[r2SCAN] SrAl, (11-20)-oriented film, around 9 angstroms thick, outermost aluminum swapped out for tin: computed band gap = 0.00 eV
[HSE06] Sc6Sn2Si (10-10) (P-62m, #189), slab thickness = 6.6 Å: computed band gap = 0.00 eV
[HSE06] Ti2NAs (11-20) (R3m, #160), slab thickness = 9.4 Å: computed band gap = 0.00 eV
[vdW-DF2] Na2ThAg2Se4 (001) (C2/m, #12), slab thickness = 6.9 Å: computed band gap = 1.22 eV
[PBEsol+DMFT] Rh2ZnGe (P4/mmm, #123): computed band gap = 0.00 eV
[HISS] InAl2AsSb2 (010) (Imm2, #44), slab thickness = 12.9 Å: computed band gap = 1.50 eV
[PBEsol] MoCo2Ni (I-4m2), (100) surface, 5.3 Å film: computed band gap = 0.00 eV
[vdW-DF3-opt1] Ni2Si (dinickel silicide) (Fm-3m, #225), (111) surface, slab thickness = 12.1 Å: computed band gap = 0.00 eV [experiment: bulk Ni2Si (Pnma): band gap 0 eV (metallic, no gap)]
[r2SCAN] Fe2CoNiPt2 (Amm2, #38): computed band gap = 0.00 eV
[HSE06] Mg3RhCu2, (110)-oriented film, around 9 angstroms thick, outermost magnesium swapped out for silver: computed band gap = 0.00 eV
[OFR2] Ag2MoBr6 (R-3, #148): computed band gap = 0.00 eV
[HSE06@PBE] MgZnSiO4 (Imma, #74): computed band gap = 4.82 eV
[LDA+SOC] Ra2Sn (Fm-3m, #225): computed band gap = 0.00 eV
[HSE06] ordered Cd0.2Hg0.4Zn0.4Te (100) (I-4m2, #119), slab thickness = 6.7 Å: computed band gap = 1.70 eV
[HSE06] Rh6CoNiAl8 (I4/mmm, #139): computed band gap = 0.00 eV
[HSE06] Mg3TiRh4 (R-3m), (11-20) surface, 8.7 Å film: computed band gap = 0.00 eV